DFT results

compound & symmetry & theory & maximum local spin magnetic moment μ$_{spin}$ within a sphere [μB] \\
\hline
Fe$_2$InBr$_8$ & Cm, monoclinic & r2SCAN+U+rVV10 & 3.85 \\